Calculated properties

Crystal, Symmetry, Method, Computed Eg [eV]
trigonal Ag₂CoIn₂Pd, P3m1, r2SCAN, 0.00